Computed values

According to r²SCAN, a Ga atom (bonded to 4 O; 3.09 Å from the defect) at an O vacancy (charge +2; the missing O was bonded to 3 In and 1 Zn; nearest metals In at 2.2 Å, Zn at 2.3 Å, In at 2.4 Å, In at 2.6 Å and Ga at 3.1 Å) in amorphous InGaZnO4 (remark: such values missed their lab check; a learned potential made the glass) has a NQCC C_Q for Ga-71 of -18.5 MHz and an asymmetry ηQ of the quadrupole coupling tensor of 0.46.